Task: estimate the transition-state theory on RPBE with PBEsol's prefactor result for an isolated Cu adatom at the A step of stepped Pd(111) (square microfacet) (remark: the same calculation in r2SCAN+rVV10 missed its lab check on barriers; the slab's magnetism may be an artefact; only a scale, as the barrier is under 3 kT).
Answer: per-path rate constant for adatom hopping on the terrace at 250 °C 2.1e+11 s⁻¹ and per-path rate constant for adatom hopping on the terrace at 400 °C 3.6e+11 s⁻¹

Q: What does r²SCAN give for the (Sc(Zr) + Cl(O)) complex in monoclinic ZrO2 (charge +2, on the O site with 3 Zr at 2.05 to 2.16 Å)?
A: The Bader effective charge of an individual O atom at a distance of 3.0 Å from the defect center is -1.35 e, the Bader effective charge of an individual Zr atom at a distance of 3.1 Å from the defect center is 2.62 e, the Bader effective charge of an individual O atom at a distance of 3.1 Å from the defect center is -1.31 e, the Bader effective charge of an individual O atom at a distance of 3.2 Å from the defect center is -1.38 e, the average partial charge from Bader analysis of 2 oxygen atoms 3.4 Å away from the defect center is -1.32 e and the Bader effective charge of an individual O atom at a distance of 3.5 Å from the defect center is -1.29 e.

Q: What does r²SCAN+rVV10 give for the reaction O-AlEt2* + N2H4 → O-AlEt(NHNH2)* + C2H6 (co-reactant's ligand exchange; following O-H* + AlEt3 → O-AlEt2* + C2H6; the grafted Al is bonded to one O and one OH of the surface) on α-cristobalite SiO2(101) with 4.9 single silanols per nm² (1.63 nm² cell) (remark: not checked against measurements)?
A: The energy of reaction ΔEr (reactants and products both separated) is -0.60 eV, the E_rxn at the preferred site among those considered (non-interacting reactants to non-interacting products) is -1.61 eV, the E(adsorbed products before desorption) − E(separated reactants) is -0.94 eV and the energy required to desorb the gaseous product is 0.34 eV.

Task: estimate the r²SCAN result for an O atom (bonded to 2 Ga at 1.77 to 1.79 Å) in amorphous Ga2O3 (defect-free, quenched sample 7) (remark: such values missed their lab check; a learned potential made the glass).
Answer: ¹⁷O C_Q -6.46 MHz and η (EFG) 0.13

Task: estimate the r²SCAN result for interstitial He in MoN (space group Pnma) (most stable site, He next to 4 N and 3 Mo).
Answer: smallest ħω of the three localized He modes in a rigid host lattice 96 meV, He vibrational energy ħω (middle of three modes, frozen host lattice) 108 meV and highest vibrational mode energy ħω of He (host atoms fixed) 114 meV

Task: estimate the HSE06 result for the (Ti(Hf) + Lu(Hf)) complex in monoclinic HfO2 (in its lowest form at each charge) (remark: not checked against measurements).
Answer: transition level ε(0/−1) measured from the VBM 0.51 eV, pressure dependence of the (0/-1) level above EV, d(ET − EV)/dP 6 meV/GPa and pressure coefficient of EC − ε(0/-1) -5 meV/GPa

Task: estimate the r²SCAN result for the (P(Si) + O(C)) complex in 3C-SiC (space group F-43m) (3C polytype, charge +1, C3v symmetry, atom: the defect's O, with 3 Si as neighbours).
Answer: Einstein frequency along the stiffest axis (all other atoms fixed) 514 cm-1, Einstein wavenumber along the intermediate principal axis (all other atoms fixed) 504 cm-1 and Einstein wavenumber along the softest principal axis (all other atoms fixed) 445 cm-1

Q: What does B3LYP-D4/C-PCM give for the transition state in the aqueous cleavage of the Si-O bond of Si(CH2Cl)(CH3)2-OSiH3 (a cluster model of a silylated oxide or low-k film) by water (helped by H3PO4) (3 further explicit waters, etchant at 1 mol/L, direct path with no adduct; at this point: Si-O forms, Si-O breaks and 4 H transfers)?
A: The Si-O bond distance (bond to the leaving group) is 2.595 Å, the imag. freq. (abs. value) is 131 cm-1, the silicon–oxygen separation along the forming bond is 1.802 Å and the angle θ between the incipient bond and the bond to the leaving group (LG) is 174 °.

Q: What does PBEsol on HSE06 geometries give for the (O(P) + Mg(Ga)) complex in zincblende GaP (space group F-43m) (charge -1, spin 1/2, about Cs symmetry, nucleus: Ga with 4 P at 2.35 to 2.36 Å, 3.87 Å from the atom with the most spin, mean of 2 alike)?
A: The Voronoi spin population of the atom is 0.027 electrons.

Task: estimate the r²SCAN result for the recoil ejection of Si from the surface of bare C54-TiSi2(001) (kick along the outward normal to the Si atom, which has 4 Si-Ti and 3 Si-Si bonds to the surface and is outermost, 1.57 nm² cell at 0 K) (remark: not checked against measurements).
Answer: energy to remove a neutral Si atom to infinity without relaxation 5.42 eV

Task: estimate the LDA + Kubo-Greenwood on PBEsol geometries result for randomly placed Nb atoms on Ta sites in Ta (space group Im-3m) (25.0 per 100 lattice sites, atoms at rest, averaged over directions) (remark: spin-orbit coupling, which is left out, would probably raise it).
Answer: ρ0 2.3 μΩ-cm and ρ_res/c (c = defect concentration) 0.092 μΩ cm per % of sites

Task: estimate the ωB97M-V/SMD//B3LYP-D4 result for the intermediate in the aqueous cleavage of the Si-O bond of Si(CH3)2(OH)-OH (a cluster model of a low-k organosilicate) by OH⁻ (3 further explicit waters, etchant at 1 mol/L, associative path; at this point: adduct).
Answer: Wiberg index of the scissile Si–O bond to the leaving group 0.48, central Si atomic charge (IAO) 1.66 e and partial charge on the leaving oxygen from intrinsic atomic orbital analysis -0.94 e

Q: What does PBEsol ΔSCF on r²SCAN+rVV10 geometries give for a C atom (in C6H5CoO; bonded to H, 2 C and Co; one of 5 alike) of the adsorbed product of the step CoCp(CO)2 → Co(C5H5)(CO)* + CO* on clean Cu(100) (coverage 0.99 per nm²) (remark: not checked against measurements; the product may have lower forms)?
A: The core-level C 1s binding-energy shift (relative to C bonded to H, 2 C and Co in gaseous CoCp(CO)2, after adding the adsorbate-free surface's work function) is -1.65 eV.

Q: What does HSE06 give for N on O's site next to Zr on Al's site in α-Al2O3 (space group R-3c) (charge +1, spin 1/2, about C1 symmetry, nucleus: Al with 5 O at 1.81 to 2.03 Å and 1 N at 1.93 Å, 1.93 Å from the atom with the most spin) (remark: the isotropic part lacks core polarization)?
A: The principal ²⁷Al hyperfine coupling of smallest magnitude is -20.3 MHz, the ²⁷Al principal hyperfine constant Aii (middle in magnitude) is -24.3 MHz and the largest-magnitude principal component of A(²⁷Al) is -24.4 MHz.

Task: estimate the PBEsol result for antipolar orthorhombic (Pbca) Hf0.5Zr0.5O2 with Ga on 12.5% of the cation sites and compensating vacancies on 3.12% of the O sites (clamped to the polar phase's (001) plane at 0% biaxial strain, in its own lowest orientation, one quasi-random Hf14Zr14Ga4O62 cell) (remark: not checked against measurements).
Answer: computed band gap Eg (counting any defect levels) 3.8 eV

Task: estimate the result of a collision-limit estimate on CCSD(T)//PBE0-D3(BJ) for the gas-phase reaction Ca(OAc)2 → Ca(OAc) + OAc (remark: not checked against measurements; the program warned about an electronic state).
Answer: log10 k∞ (s⁻¹), upper bound, 200 °C -42.0, log10 k∞ (s⁻¹), upper bound, 300 °C -31.2 and log10 k∞ (s⁻¹), upper bound, 400 °C -23.7

Q: What does r²SCAN-D4/SMD//B3LYP-D4 with no outer waters give for the aqueous conversion of [Ge(H3SiO4)2(OH)3]⁻ (trigonal bipyramidal, singlet, ligand bound by 2 O, protonated at O ×6) to [Ge(H2SiO4)(H3SiO4)(OH)2]⁻ (tetrahedral, singlet, ligand bound by 2 O, protonated at O ×5) (balanced by liquid water; ligand, in any protonation state: silicate) (remark: not checked against measurements)?
A: The ΔG°(25 °C) is 6.1 kJ/mol.

Task: estimate the r²SCAN result for a Zn atom (bonded to 4 O at 1.94 to 2.06 Å) (the lower in coupling of 2 such) in amorphous Ga-Zn-O with Ga:Zn = 1:5 (defect-free, quenched sample 3) (remark: such values missed their lab check; a learned potential made the glass).
Answer: ⁶⁷Zn quadrupolar coupling constant C_Q -19.9 MHz and η (EFG) 0.53

Task: estimate the ωB97M-V//r²SCAN+rVV10 result for the reaction InI2* + F* + SiI4(g) → InI3* + SiFI3(g) at a top In atom (originally bonded to 3 O and 3 F) on fluorine-terminated bixbyite-type In2O3(111) with a F surface density of 3.4 nm⁻² (1.78 nm² cell) (remark: not checked against measurements; a state may be metastable).
Answer: reaction energy ΔE for taking up the ligand -0.96 eV

Task: estimate the ωB97X-D3(BJ) result for the transition state of the gas-phase oxidative addition Ru(PhEt) + HF → RuH(PhEt)F (triplet path; PhEt: ethylbenzene).
Answer: distance between the F and H atoms of the bond being broken 1.33 Å, Mayer bond order for the F-H bond being cleaved 0.31, interatomic distance R(Ru-F) of the incipient bond 2.15 Å, BO_Mayer(Ru–F) of the forming bond 0.39, interatomic distance R(Ru-H) of the incipient bond 1.62 Å and BO_Mayer(Ru–H) of the forming bond 0.60

Q: What does r²SCAN ΔSCF on r²SCAN+rVV10 geometries give for an N atom (bonded to 2 O and La of the surface) of reacted NF3 (split into NO (with O from the slab, on La and O) and 3 × F (on La)) on pristine (0001) facet of hexagonal-phase La2O3 (coverage 0.83 per nm²) (remark: its lab check passed, but had no case like this; other products may be lower; a little less sure, as it converged slowly)?
A: The binding energy Eb of the nitrogen 1s level with respect to the vacuum level of the surface without adsorbates (calibrated to one measured line) is 407.18 eV.

Task: estimate the rev-vdW-DF2 result for the band of the C-C stretch of CH bonded to two C (mixed with the bend of CH bonded to two C; the 2nd highest in wavenumber of 3 such; one mode per cell) at the reacting site after the step Si-H* + CoCp2 → Si-C5H5* + CoH(C5H5) on dimerized Si(100) slab (2×1 reconstruction, one terminal H per dimer atom) (1.2 nm² cell) (remark: not checked against measurements; the product may have lower forms).
Answer: IR intensity per cell with the field normal to the surface 1.1 km/mol

Task: estimate the PBEsol molecular dynamics result for one impact of a neutral 25 eV Xe atom on Mo(110) covered by a half-monolayer O adlayer in threefold hollows, (2×1) periodicity (incident along the normal, on a line that passes 0.97 Å from Mo 0.1 Å below the top and 1.70 Å from Mo at the top, slab at 0 K) (remark: not checked against measurements; one trajectory, not a mean).
Answer: number of the slab's bonds left broken between the atoms that remain, after relaxing 1 and number of bonds formed anew between the slab's remaining atoms, relaxed structure 1

Q: What does r²SCAN give for an O atom (bonded to 2 In and 2 Ga; 2.39 Å from the defect) at an O vacancy with one H 3.5 Å away (charge -1; as H on metal; the missing O was bonded to 1 In and 2 Ga; the metals nearest to the vacant site are In at 1.5 Å, Ga at 1.7 Å, In at 2.6 Å, Ga at 2.9 Å and Ga at 3.2 Å) in amorphous In-Ga-Zn oxide (In:Ga:Zn = 1:2:1) (remark: not checked against measurements; a learned potential made the glass; metals trap two of the electrons, and in HSE06 such forms are almost never as stable as charge +1; without the cell's charged background, about 0.2 eV higher per unit of positive charge; with the core hole its sign may differ)?
A: The O 1s binding energy shift in the initial-state approximation, relative to the O mean in the pristine film is 0.27 eV and the change in the atom's initial-state O 1s binding energy on introducing the defect is -0.08 eV.